[r²SCAN+rVV10] Pm-3m NdZn(100) on C2/m Sb2AsS2(20-1) (remark: this method failed a lab check: work of separation): work of separation = 2.68 J/m²
[r²SCAN+rVV10] Cmcm Fe3Al2Si4(010) on P-4m2 InGaSb2(112) [zincblende (110)] (remark: this method failed a lab check: work of separation): work of separation = 1.67 J/m²
[r²SCAN+rVV10] I4_1/amd HfSiO4 (101) on a F-43m ScPtSb (110) substrate: work of separation = 1.35 J/m², shortest distance across = 2.11 Å, interface dipole = -1.36 eV
[r²SCAN+rVV10] Cm InGa3N4(010) [wurtzite (11-20)] on Fm-3m AgCl(100): work of separation = 1.37 J/m², shortest distance across = 2.17 Å, interface dipole = 0.201 eV
[r²SCAN+rVV10] Fdd2 Au2O3 (100) on a P6_3/mmc WSe2 (0001) substrate: work of separation = 0.462 J/m², shortest distance across = 2.88 Å, interface dipole = 1.11 eV
[r²SCAN+rVV10] Fm-3m Ir2P(111) on P-6m2 WC(10-10): work of separation = 4.37 J/m², shortest distance across = 2.01 Å, contact potential = -0.305 eV
[r²SCAN+rVV10] Fm-3m CaS(100) on P4/nmm SrTiN2(001), fit 2: work of separation = 0.435 J/m², shortest distance across = 2.58 Å, interface dipole = 0.542 eV
[r²SCAN+rVV10] Pnma BaCu2S2 (100) on an I4/mcm Ba3SiO5 (112) substrate: work of separation = 1.40 J/m², shortest distance across = 2.48 Å, interface dipole = 0.987 eV
[r²SCAN+rVV10] Fm-3m Pt (100) on a Pnma Sb2S3 (100) substrate, coincidence cell 2 (remark: this method failed a lab check: work of separation): work of separation = 2.00 J/m²
[r²SCAN+rVV10] Pnna GeAsSe (001) on a Pna2_1 ZnSiN2 (010) substrate: work of separation = 0.649 J/m², shortest distance across = 2.55 Å, interface dipole = -1.01 eV
[r²SCAN+rVV10] Cmce Ga (001) on an I4/mmm K2HgO2 (001) substrate (remark: this method failed a lab check: work of separation): work of separation = 0.485 J/m²
[r²SCAN+rVV10] I4/mmm Sr4P2O (001) on a Fm-3m PbSe (100) substrate: work of separation = 0.794 J/m², shortest distance across = 2.83 Å, interface dipole = -1.77 eV
[r²SCAN+rVV10] R-3m Sb (0001) on a P2_12_12_1 BaSiO3 (001) substrate (remark: this method failed a lab check: work of separation): work of separation = 0.272 J/m²
[r²SCAN+rVV10] I-42d AgAlSe2 (101) on a F-43m InP (110) substrate: work of separation = 0.626 J/m², shortest distance across = 2.46 Å, interface dipole = -0.113 eV
[r²SCAN+rVV10] Cmm2 V2MoO8 (010) on a Cmcm Ta3N5 (001) substrate: work of separation = 1.41 J/m², shortest distance across = 1.98 Å, interface dipole = 1.96 eV
[r²SCAN+rVV10] P-3m1 CaMg2As2 (0001) on a P-3m1 ZrSe2 (0001) substrate: work of separation = 0.503 J/m², shortest distance across = 2.80 Å, interface dipole = -1.26 eV
[r²SCAN+rVV10] R-3m AgScO2 (0001) on a R-3m Sb2Te3 (0001) substrate: work of separation = 0.987 J/m², shortest distance across = 2.72 Å, interface dipole = -0.268 eV
[r²SCAN+rVV10] Pnma TiSi(110) on R-3 CaPdF6(01-12) (remark: this method failed a lab check: work of separation): work of separation = 3.85 J/m²
[r²SCAN+rVV10] P-3m1 Ge2As2Te5 (0001) on a F-43m InP (111)B substrate: work of separation = 0.450 J/m², shortest distance across = 3.06 Å, interface dipole = -0.313 eV
[r²SCAN+rVV10] Fm-3m Au (111) on a Fm-3m Cu (111) substrate, coincidence cell 2: work of separation = 2.81 J/m², shortest distance across = 2.50 Å, contact potential = 0.420 eV
[r²SCAN+rVV10] R-3m Sr3V2O8 (0001) on a Pm-3m SrTiO3 (100) substrate, coincidence cell 2: work of separation = 1.10 J/m², shortest distance across = 1.99 Å, interface dipole = -2.52 eV
[r²SCAN+rVV10] Pmn2_1 Cu2HgSiSe4 (010) on a P-3m1 SrMg2As2 (10-11) substrate: work of separation = 0.528 J/m², shortest distance across = 2.33 Å, interface dipole = 0.833 eV
[r²SCAN+rVV10] Fm-3m Ac (111) on a P4_12_12 Ti5Si4 (100) substrate: work of separation = 2.58 J/m², shortest distance across = 2.72 Å, contact potential = -0.589 eV
[r²SCAN+rVV10] P6_3/mmc Nb2AlC (0001) on a P6_322 CaTa4O11 (10-12) substrate (remark: this method failed a lab check: work of separation): work of separation = 2.60 J/m²